With r²SCAN, we obtain for Al7Ru4Sb in P1 (middle dopant–dopant configuration) (remark: doubtful: the cells may differ in a second way, such as a distortion that only some of them made, so their differences needn't come from the stated change) an energy of the pair relative to the two isolated defects of -0.570 eV.
With r²SCAN, we obtain for Sn7ZrPt8 in C2/m (dopants close together) (remark: doubtful) an energy of the pair relative to the two isolated defects of 0.003 eV.
With PET-OMat-S (machine-learned potential), we obtain for K4Y2Sb2Se7I in Cm (close pair) an energy of the pair relative to the two isolated defects of 0.910 eV.
With GAM, we obtain for AuY7O12 in P1 (middle dopant–dopant configuration) (remark: doubtful: it includes the strain energy of another functional's geometry) an energy of the pair relative to the two isolated defects of -1.161 eV.
Calculations on V7Nb7Ta7C12P2 in R3 (dopants far apart) with LDA (remark: doubtful: it includes the strain energy of another functional's geometry) yield an energy of the pair relative to the two isolated defects of -0.679 eV.
Calculations on Pd3Pt3S11Cl in C2/m (middle dopant–dopant configuration) with r2SCAN+D3(BJ) yield an energy of the pair relative to the two isolated defects of 0.396 eV.
With GGA-PBEsol, we obtain for Co6Ir5NiW4 in P1 (dopants close together) (remark: doubtful: the reference from which the result counts may be unsound) an energy of the pair relative to the two isolated defects of 0.041 eV.
With OFR2, we obtain for PtPd8Te6 in Cm (dopants close together) (remark: doubtful: it includes the strain energy of another functional's geometry) an energy of the pair relative to the two isolated defects of 0.105 eV.
With GGA-PBEsol, we obtain for PbY7N8 in Fmmm (dopants close together) (remark: doubtful) an energy of the pair relative to the two isolated defects of -0.032 eV.
With LDA, we obtain for As14Au2Te19 in P1 (middle dopant–dopant configuration) (remark: doubtful: it includes the strain energy of another functional's geometry) an energy of the pair relative to the two isolated defects of -0.367 eV.
Calculations on Sn2Sc4S7N in Immm (dopants far apart) with GGA-PBEsol (remark: doubtful) yield an energy of the pair relative to the two isolated defects of 0.388 eV.
Calculations on Mg7Sc7P2Se12 in R3 (close pair) with MACE-MPA-0 (machine-learned potential) yield an energy of the pair relative to the two isolated defects of 0.125 eV.
With r²SCAN, we obtain for Sc8TiC6 in P1 (far pair) (remark: doubtful: it includes the strain energy of another functional's geometry) an energy of the pair relative to the two isolated defects of -0.050 eV.
Calculations on Cu4Ag4PO5 in C2 (dopants far apart) with LDA (remark: doubtful: it includes the strain energy of another functional's geometry) yield an energy of the pair relative to the two isolated defects of 0.293 eV.
Calculations on Ta6GeSe11 in P3 (dopants far apart) with HSE06+D3(BJ) (remark: doubtful: it includes the strain energy of another functional's geometry) yield an energy of the pair relative to the two isolated defects of -0.487 eV.
With HSE, we obtain for Nb7TaC4 in Cm (dopants close together) (remark: doubtful: it includes the strain energy of another functional's geometry) an energy of the pair relative to the two isolated defects of -0.077 eV.
With PET-OMat-S (machine-learned potential), we obtain for Ge7SbSi16 in C2/m (dopants close together) an energy of the pair relative to the two isolated defects of 0.380 eV.
Calculations on BiMg7Te8 in Cm (dopants close together) with PET-OMat-S (machine-learned potential) (remark: doubtful: the cell's symmetry or starting geometry may have kept it from a lower structure) yield an energy of the pair relative to the two isolated defects of -0.356 eV.
With CHGNet 0.3.0 (machine-learned potential), we obtain for Y4Hf4Zn7Cd in I4/mmm (middle pair) an energy of the pair relative to the two isolated defects of -0.029 eV.
With r²SCAN, we obtain for Au4Ca2SO7 in C2 (dopants far apart) an energy of the pair relative to the two isolated defects of 0.052 eV.
With SG4, we obtain for Sc4Nb6Ge5As in Cm (close pair) (remark: doubtful: it includes the strain energy of another functional's geometry) an energy of the pair relative to the two isolated defects of -0.154 eV.
Calculations on Al9Ga6As2P10Sb3 in P1 (dopants far apart) with LDA (remark: doubtful: it includes the strain energy of another functional's geometry) yield an energy of the pair relative to the two isolated defects of 0.019 eV.
Calculations on In3Si3PTe8 in P1 (close pair) with PBEsol+D3(BJ) (remark: doubtful: it includes the strain energy of another functional's geometry) yield an energy of the pair relative to the two isolated defects of 0.055 eV.
With vdW-DF-C09, we obtain for GaLuB2O5N in P1 (dopants far apart) (remark: doubtful: it includes the strain energy of another functional's geometry) an energy of the pair relative to the two isolated defects of -0.022 eV.